Mo2SBr2 (Cmcm): theory against experiment

### Density
| source | value | notes |
|---|---|---|
| r2SCAN+rVV10 | 5.54 g/cm³ | calculated |
| expt. | 5.656 g/cm³ | single crystal, 297 K, X-ray density, single-crystal XRD |
| expt. | 5.7 g/cm³ | single crystal, 100 K, X-ray density, single-crystal XRD |

### Band gap
| source | value | notes |
|---|---|---|
| G0W0 with spin-orbit coupling | 1.77 eV | calculated |
| r2SCAN+rVV10 | 1.20 eV | calculated |
| HSE06 | 1.79 eV | calculated |
| expt. | 1.64 eV | single crystal, 298 K, cleaved surface, p-type, scanning tunneling spectroscopy |